{"compound": "(V_O + Cl) complex near the SiO2/Si0.75Ge0.25(001) interface with Si0.75Ge0.25 coherently strained to Si", "system": "in the Si0.75Ge0.25, 0.3 Å away from interface 1", "method": "HSE", "remark": "one site in one model; a metastable level; this method missed its lab check", "0/-1 trap level above the Si0.75Ge0.25 valence band edge [eV]": 0.78}